A free-standing 2D crystal of Ge₂Sb₄SeSTe₆ was studied in DFT (LDA) (remark: doubtful: it includes the strain energy of another functional's geometry), where its ΔE_mix vs. isostructural 2D GeSb₂SeTe₃ and 2D GeSb₂STe₃ equals 1.296 meV atom⁻¹.

Within DFT (LDA), the (1 1 1) cubic Ag₂O surface (5.6 Å thick film) (remark: doubtful: it includes the strain energy of another functional's geometry) is found to have an E_surf of 0.79 J/m^2.

Within DFT-PBE, the (0 1 0) HfZrN₂ surface (C2/m) (6.4 Å thick film) is found to have a density of states within about 0.2 eV of the Fermi energy of 0.430 states/eV per atom.

Within DFT-PBE, the (0 0 1) rock-salt ZrN surface (Fm-3m) (6.9 Å thick film) is found to have an E_surf of 1.38 J/m^2.

Within WC, Al2InF9 (P-3m1) is found to have a B0 of 103 GPa.

Within DFT (r2SCAN), the (11-20) surface of Cd2PCl (R3m) (8.6 Å film) is found to have an E_surf of 0.24 J/m^2.

Within DFT (r2SCAN), Zn_{Al} in CsCl-type IrAl (1 out of 16) is found to have a substitutional energy of 0.90 eV.

Within RPBE, the (010) surface of LiSbSe2 (Cm) (11.4 Å film) is found to have a valence band maximum below the vacuum level of 5.06 eV.

Within PBE+D3(BJ), the (11-20) surface of AuSbTe2 (R3m) (6.2 Å film) is found to have a density of states within about 0.2 eV of the Fermi energy of 0.504 states/eV per atom.

A free-standing 2D crystal of Y₂C₂IBr was studied in DFT-PBE (remark: doubtful), where its vacuum work function equals 4.54 eV.

La substituting for Ca in CaMg2 (P63/mmc) (1 in 12) was studied in PW91, where its density of states within about 0.4 eV of the Fermi energy equals 0.689 states/eV per atom.

C_{N} (site 1 of 6) in InGa₅N₆ (P3m1) (1 out of 18) was studied in DFT-PBE, where its substitutional energy equals 3.10 eV.

A free-standing 2D crystal of WMoO₆ (Pmn2₁) (layer count 2) was studied in rev-vdW-DF2, where its mean NN distance equals 1.788 Å, its separation of the outermost nuclei along the surface normal equals 13.61 Å and its mean layer spacing equals 7.225 Å.

B2 MgSc (Pm-3m) was studied in WC, where its DOS at EF equals 1.338 states/eV per atom and its Fermi velocity averaged over the Fermi surface equals 3.094 10⁵ m/s.

A neutral Ge-on-Si antisite (site 7 of 9) in GeSi9 (Cm) (30-atom cell) was studied in DFT-PBE, where its mean outward displacement of first-shell atoms from the defect site equals 0.043 Å and its largest displacement of a host atom equals 0.045 Å.

Ba₆N₂AsP (Fm-3m) was studied in PET-OMAD-S+D3(BJ) (machine-learned potential), where its Hill-averaged shear modulus GH equals 32.49 GPa, its Young's modulus E in the Hill approximation equals 79.82 GPa, its highest phonon frequency at q = 0 for the cell used in the calculation equals 429.9 1/cm, its ν_VRH equals 0.229, its speed of sound (longitudinal, polycrystalline) equals 4.120 km/s and its polycrystalline transverse sound velocity equals 2.444 km/s.